Simulation summary

rev-vdW-DF2 gives the reaction Cu(hfac)(cod)* → Cu(cod)* + hfac* on Al/Cu-terminated θ-CuAl2(101) (cod: 1,5-cyclooctadiene, hfac: hexafluoroacetylacetonate) (remark: it probably has a faster way to split) a length of the breaking Cu-O bond in the transition state of 2.67 Å, a transition-state imaginary-mode wavenumber with immobile slab atoms, sign dropped of 40 cm^-1, a net charge on the adsorbate at the saddle point (Bader partitioning) of -1.59 e and a ZPE difference between transition state and initial state of -0.02 eV.